{"formula": "Sb4Te3", "sg": "R-3m, No. 166", "case": "(11-20) surface plane, 10.8 Å thick film", "xc": "r2SCAN meta-GGA", "work function [eV]": 4.68}